Calculated properties

1. C14H8O4 (P21/c): HSE calculated band gap 2.4 eV
2. AgZnF6 (silver zinc fluoride) (R-3): r²SCAN mean net atomic charge of Ag from Bader analysis 1.80 e, mean net atomic charge of Zn from Bader analysis 1.63 e, mean net atomic charge of F from Bader analysis -0.57 e